Calculated properties

Formula  Space group  System  Method  Remark  Result  experiment
spinel In₂MgO₄  Fd3̄m  -  r2SCAN+rVV10  -  calculated direct band gap 2.59 eV  -
alpha-Y₂Si₂O₇  -  -  r2SCAN  -  theoretical density 4.37 g/cm^3; ΔE vs. competing phases 7 meV per atom; E_coh 6.90 eV/atom  density = 4.18 g/cm³ (α, theoretical (X-ray) density)
PrZn2Ga2  I4/mmm  -  r2SCAN  4f levels left out  calculated energy band gap 0.0 eV  -
MnMgGe  P4/nmm  -  r2SCAN  -  shear modulus 45 GPa; E-modulus 111 GPa  -
Bi₃YS₆  R3̄  -  r2SCAN+rVV10  -  ΔHf -0.9 eV/atom  -
Au₄Sr₃Ge₄  Immm  -  the Boltzmann equation for a metal (on r2SCAN's electron-phonon coupling, with PBEsol's spin-orbit correction)  -  r2SCAN electron mean free path at room temperature, including any spin-orbit correction 3.4 nm; resistivity due to electron-phonon scattering at room temperature 63.58 micro-ohm cm; r2SCAN square-wire resistivity ρ (w = 8 nm, T = 300 K, any SOC correction included) 63.5 micro-ohm cm; τ_Drude (300 K, r2SCAN, SOC-corrected where applicable) 5.7 fs; r2SCAN electrical resistivity anisotropy ratio (max/min, including any SOC correction) 1.95; ρph(300 K) along the best-conducting direction (r2SCAN, SOC-corrected where applicable) 48.71 micro-ohm cm  -
GeMoO₄  I4₁md  temperature: 300  Boltzmann equation in PET-OMat, on a structure that the potential relaxed and DFT didn't  without scattering by spins  phononic thermal conductivity κph parallel to the crystallographic b axis at room temperature from the BTE with a machine learning potential (MLP) 13.64 W/mK; c-axis lattice thermal conductivity at room temperature from the Boltzmann transport equation with a machine-learned potential 25.46 W/mK  -
ordered Hf₀.₂₅Zr₀.₇₅  P6₃/mmc  -  PBEsol  -  shear modulus 39 GPa; E-modulus 105 GPa  -
pyrite-type RuSe₂  -  -  r2SCAN  -  highest principal lattice thermal conductivity (LTC) at room temperature from an r2SCAN phonon BTE calculation 22.23 W/mK  -
Ga₆La₄O₁₅  Ima2  -  r2SCAN  -  Debye sound velocity 3.26 km/s; max. P-wave velocity VP over all directions 6.14 km/s; minimum sound velocity over all directions 2.49 km/s; longitudinal acoustic impedance of the polycrystalline aggregate 34.3 MRayl; minimum lattice thermal conductivity at room temperature (Cahill model) 0.99 W/mK  -
GaCoLa₂O₆  C2/m  -  r2SCAN+rVV10  -  theoretical density 7.43 g/cm^3; ΔE vs. competing phases -10 meV per atom; E_coh 6.20 eV/atom  -
Hg2TeSe  P-4m2  -  r2SCAN+rVV10  -  magnetic moment 0.0 μB/atom  -
ZnLi₃  Fm3̄m  -  r2SCAN+rVV10  -  average volume per atom 16 A^3/atom  -
RuLiF₆(011̄2)  R3̄  -  r2SCAN  -  E_surf 0.1 J m⁻²  -
Ni₆ScGe₄  R3̄m  -  r2SCAN  -  ΔHf -0.4 eV/atom  -
ZrPd6Zn  P4/mmm  -  r2SCAN  -  theoretical density 10.76 g/cm^3; ΔE vs. competing phases 10 meV per atom; E_coh 4.58 eV/atom; density of states at the Fermi level 0.53 per eV per atom  -